We ran HSE06 on Ga<sub>7</sub>Ta<sub>8</sub>TcF<sub>48</sub> in P1, no. 1 and found that its calculated E<sub>g</sub>^dir is 1.81 eV.
We ran HSE06 on CdZnTe<sub>2</sub> in I-42d, no. 122 and found that its calculated E<sub>g</sub>^dir is 1.78 eV, its theoretical density is 5.62 g cm⁻³ and its signed distance to the hull of all other phases (positive above) is 5 meV/atom.
We ran HSE06 on Ag<sub>2</sub>(NO<sub>3</sub>)I in P2<sub>1</sub>2<sub>1</sub>2<sub>1</sub>, no. 19 and found that its calculated E<sub>g</sub>^dir is 2.89 eV and its calculated E<sub>gap</sub> with SO coupling is 2.70 eV.
We ran HSE06 on MgAl2O4 in Cmcm and found that its calculated E<sub>g</sub>^dir is 7.13 eV.
When Na3OBr in Pm-3m is calculated with HSE06, the calculated E<sub>g</sub>^dir is 3.38 eV and the calculated E<sub>gap</sub> with SO coupling is 3.36 eV.
We ran HSE06 on ZnBe2S3 in Cmc21 and found that its calculated E<sub>g</sub>^dir is 4.94 eV.
When LiLa<sub>4</sub>AuO<sub>8</sub> in Cmmm, no. 65 is calculated with HSE06, the calculated E<sub>g</sub>^dir is 3.37 eV.
We ran HSE06 on ZnBe<sub>2</sub>Se<sub>3</sub> in Fdd2, no. 43 and found that its calculated E<sub>g</sub>^dir is 3.51 eV.
We ran HSE06 on Na<sub>3</sub>NbO<sub>4</sub> in C2/m, no. 12 and found that its calculated E<sub>g</sub>^dir is 5.67 eV.
When Cs2HgPtBr6 in I4/mmm is calculated with r2SCAN+rVV10, the calculated E<sub>g</sub>^dir is 1.13 eV.
When Th(SeO<sub>3</sub>)<sub>2</sub> in P2<sub>1</sub>/c, no. 14 is calculated with HSE06, the calculated E<sub>g</sub>^dir is 5.67 eV.
When Be<sub>2</sub>TeSe in I-42d, no. 122 is calculated with HSE06+D3, the calculated E<sub>g</sub>^dir is 2.82 eV, the calculated E<sub>gap</sub> with SO coupling is 2.60 eV, the theoretical density is 4.99 g cm⁻³ and the signed distance to the hull of all other phases (positive above) is 25 meV/atom.